First-principles data

PET-OMat-S (machine-learned potential) gives Ag3 Cu1 Mg2 in R$\bar{3}$m (remark: doubtful: the cell and its end members may not have kept one structure) an energy of mixing from MgCu2 and MgAg2 in the Fd-3m structure of 15.95 meV/atom.
r²SCAN gives F2 Na1 Rb1 (110) in P4/mmm (7.9 Å thick film) a computed smallest direct gap of 5.217 eV.
rev-vdW-DF2 gives a Co substitutional on Mn in H2 Mn1 O2 in C2/m (site fraction 1/6) a net spin moment of the cell of 1.998 μB and a largest spin moment on one atom of 4.462 μB.
PBE+D3(BJ) gives a 2D slab of Bi2 Sb2 Se1 Te5 in Pm (number of layers: 1) (remark: doubtful) an ionization potential of 5.28 eV.